Computed values

crystal  space group  theory  result
RhSrSb  #14  r²SCAN+rVV10  plasma frequency 1.99 eV; rms Fermi velocity 3.88 ×10⁵ m/s; resistivity times mean free path 51.3 ×10⁻¹⁶ Ω m²; lowest plasma frequency 1.55 eV; highest plasma frequency 2.25 eV; resistivity times mean free path along best axis 41.3 ×10⁻¹⁶ Ω m²
La2SnTe4  C2/m  HSE  computed band gap 1.15 eV
SnFeSc₂C  #123  r²SCAN  plasma frequency 2.76 eV; rms Fermi velocity 3.81 ×10⁵ m/s; resistivity times mean free path 26.1 ×10⁻¹⁶ Ω m²; lowest plasma frequency 2.59 eV; highest plasma frequency 2.83 eV; resistivity times mean free path along best axis 24.0 ×10⁻¹⁶ Ω m²
Sn₂Sc₆P  #189  r²SCAN  log moment slope with log volume 1.76; hydrostatic bulk modulus 80.2 GPa
C14H12CoN2O10  P-1  r²SCAN+rVV10  mean Bader basin volume (N) 12.5 Å³; mean Bader basin volume (H) 3.5 Å³; mean Bader basin volume (Co) 9.3 Å³; mean Bader basin volume (C) 8.3 Å³; mean Bader basin volume (O) 16.2 Å³
Sc₆SiAs₂Te₃  #12  r²SCAN  mean Bader charge (Sc) 1.61 e; mean Bader charge (Si) -2.02 e; mean Bader charge (As) -1.84 e; mean Bader charge (Te) -1.32 e
Cs2GeVF6  Fm-3m  r²SCAN+U  magnetisation 0.21 T
YGeSe  I4/mmm  r²SCAN  width of hyperbolic range 0.76 eV; mean interband ε2 from 800 to 2500 nm 11
Na4AgCu3F12  Im-3  r²SCAN+U  electrons per atom (filled shells, Ag 4d) 9.9; band centre from the Fermi level (filled shells, Ag 4d) -0.96 eV; electrons per atom (filled shells, Cu 3d) 9.0; band centre from the Fermi level (filled shells, Cu 3d) -3.16 eV; electrons per atom (filled shells, F 2p) 5.7; band centre from the Fermi level (filled shells, F 2p) -2.61 eV
SrPdO₅P  #15  r²SCAN  mean Bader basin volume (Sr) 16.1 Å³; mean Bader basin volume (Pd) 15.6 Å³; mean Bader basin volume (P) 2.9 Å³; mean Bader basin volume (O) 13.9 Å³
RbKF3  Imma  r²SCAN  quadrupole coupling size (K) 1.58 MHz; highest NQR line (K) 0.864 MHz
LaCN₂Br  #11  r²SCAN  nearest neighbours (C–N) 1.21 Å; nearest neighbours (La–N) 2.58 Å; nearest neighbours (C–Br) 3.18 Å
AuRhV₂  #123  r²SCAN  plasma frequency 4.43 eV; rms Fermi velocity 3.59 ×10⁵ m/s; resistivity times mean free path 10.1 ×10⁻¹⁶ Ω m²; lowest plasma frequency 4.13 eV; highest plasma frequency 4.97 eV; resistivity times mean free path along best axis 9.29 ×10⁻¹⁶ Ω m²
SbO₅S  #2  r²SCAN  electrons per atom (filled shells, O 2p) 4.9; band centre from the valence band top (filled shells, O 2p) -3.95 eV
RhMg₂  #139  r²SCAN  unscreened plasma energy of free electrons 5.56 eV; least unscreened plasma energy over polarisations 5.07 eV; lowest plasmon 10.97 eV; plasmonic quality −ε1/ε2 at 633 nm 0.41; sunlight absorbed by an opaque piece 41 %; daylight through a 10 nm film 36 %
HfCe₃K₄Se₈  #166  r²SCAN+rVV10  sizes of spin moments (with spin-orbit coupling, Ce) 1.06 μB; sizes of spin moments (with spin-orbit coupling, Hf) 0.19 μB; net spin moment (with spin-orbit coupling) 3.84 μB per formula unit